Computed values

ordered Ga0.2Al0.8As (space group Cm) was studied in PET-MAD-S 1.6 (machine-learned potential), where its lowest zone-center optical phonon frequency (negative if imaginary) equals 78.48 cm^-1.
ZnV2O6 (space group Amm2) (at 4 GPa) was studied in HSE06+BSE, where its electron–hole binding energy of the lowest direct excitonic state equals 1.225 eV and its photon energy of the first optically allowed exciton resonance equals 2.292 eV.
Within DFT-HSE06, Ta2V3 (space group Fmmm) is found to have a lowest zone-center optical phonon frequency (negative if imaginary) of 48.01 cm^-1.
Within mBEEF, pentacopper silicide (space group P-62m) (-3% uniaxial strain parallel to [11-20]) is found to have a near-Fermi-level density of states (DOS, window half-width ≈ 0.2 eV) of 0.278 states/eV per atom, a strain energy per atom of 2.114 meV atom⁻¹ and a uniaxial stress (tension positive) of -3.133 GPa.
Ca2Al3 (space group Immm) was studied in MACE-MPA-0 (machine-learned potential), where its G_Hill equals 30.16 GPa, its E_Hill equals 74.26 GPa, its Hill-averaged Poisson ratio equals 0.231, its polycrystalline longitudinal elastic wave velocity v_l equals 6.286 km s⁻¹, its transverse elastic wave velocity in the polycrystal equals 3.717 km s⁻¹ and its Θ_D (elastic) equals 422.0 K.
cadmium germanium nitride (space group R3m) was studied in r²SCAN+D3(BJ), where its near-Fermi-level density of states (DOS, window half-width ≈ 0.2 eV) equals 0.116 states/eV per atom.
Within DFT-r2SCAN, VIr2Rh (space group P4/mmm) (+1% (110) biaxial strain) is found to have a near-Fermi-level density of states (DOS, window half-width ≈ 0.2 eV) of 0.493 states/eV per atom, a mean Fermi velocity ⟨v_F⟩ of 5.187 10⁵ m/s, a strain energy per atom of 5.987 meV atom⁻¹ and a ⟨σ_∥⟩ (tension positive) of 6.833 GPa.
Ti3C2 (space group R3m) was studied in PET-OMAD-S (machine-learned potential), where its ΔH_f equals -0.80 eV/atom.
Al2GeS (space group I-42d) (-1.5% (110) biaxial strain) was studied in DFT-HSE06, where its lowest zone-center optical phonon frequency (negative if imaginary) equals 97.42 cm^-1.
Within DFT-PBEsol, CsLiSnBr4Cl2 (space group C2) is found to have a calculated band gap of 2.16 eV.
Within DFT-r2SCAN, Ti2MoZn3 (space group P4/mmm) (remark: doubtful) is found to have a room-temperature resistivity of 24.0 μΩ·cm.
Within DFT-PBEsol, Li2InGaSe4 (space group I-4) (external pressure of 6 GPa) is found to have a lowest zone-center optical phonon frequency (negative if imaginary) of 43.35 cm^-1, a mean clamped-ion dielectric constant of 6.290, a mean long-wavelength refractive index of 2.508 and an optical anisotropy Δn (n_e − n_o) of 0.052.